Task: estimate the DFT-HSE06 result for Se incorporated on the S sublattice (next to 3 Cd and 1 Hg) in hexagonal HgCdS2 (P6_3mc, #186) (1/16 substitution).
Answer: computed widest gap near the Fermi level 1.149 eV and computed gap between filled and empty levels 1.149 eV

Task: estimate the DFT-PBE result for a (110) slab of tetragonal Ti2SnN3Br (P4/mmm, #123) (4.3 Å thick) (remark: doubtful: it includes the strain energy of another functional's geometry).
Answer: surface energy -0.32 J/m2

Q: What does DFT (LDA) give for the (100) surface of AgNiIn (I4mm) (9.4 Å film)?
A: The work function is 4.40 eV.

Q: What does DFT-PBE give for cubic In4PN3 (P-43m, #215)?
A: The energy of formation is 0.16 eV/atom.